Calculated properties

Al2 Se4 Te1 (space group I4/m, no. 87) | r²SCAN+rVV10 | enthalpy of formation: -0.72 eV per atom
huntite-type TbAl3(BO3)4 | r²SCAN | enthalpy of formation: -3.09 eV per atom
In1 O9 Ta3 (space group P2_1/m, no. 11) | r²SCAN | enthalpy of formation: -2.82 eV per atom
zircon-type HoAsO4 | r²SCAN | enthalpy of formation: -2.65 eV per atom
Ag5 Au1 F4 (space group Cm, no. 8) | r²SCAN | enthalpy of formation: -0.92 eV per atom
Ge1 Mg1 O4 Zn1 (space group P4_122, no. 91) | r²SCAN | enthalpy of formation: -2.17 eV per atom
NaYSe2 (space group R-3m) | r²SCAN+rVV10 | enthalpy of formation: -2.00 eV per atom
Bi1 O4 Ta1 (space group Pnc2, no. 30) | r²SCAN | enthalpy of formation: -2.37 eV per atom